Simulation summary

[r2SCAN+rVV10] SiO2(101) (α-cristobalite, 4.9 single silanols/nm²), reaction Ga-O-H* + SiH3(NiPr2) → Ga-O-SiH3* + HNiPr2 (next cycle's ligand exchange; following O-H* + GaMe3 → O-GaMe2* + CH4 and then O-GaMe2* + H2O → O-GaMe(OH)* + CH4 and then O-GaMe(OH)* + H2O → O-Ga(OH)2* + CH4; the grafted Ga is bonded to one O and one OH of the surface), in-plane supercell area of 1.63 nm² (remark: the reference surface relaxed to a lower form; the starting fragment isn't quite the equation's): change in the cell's outward dipole (after the step, with any gaseous product gone, from the surface before the step) = -0.19 e Å